First-principles data

## clean Co(0001), surface Co atom (bonded to H and 9 Co, and to Si of the adsorbate; 0.1 Å above the adsorbate-free surface's top heavy atom; one of 2 alike) beside the adsorbed product of the step SiH3(NiPr2) → SiH3* + NiPr2*, adsorbed at a surface density of 1.19 × 10¹⁴ per cm²
r²SCAN+rVV10 results
remark: the product may have lower forms
bond length Co-H: 1.65 Å
shortest bond length Co-Co: 2.43 Å
longest bond length Co-Co: 2.58 Å
bond length Co-Si (to the adsorbate): 2.27 Å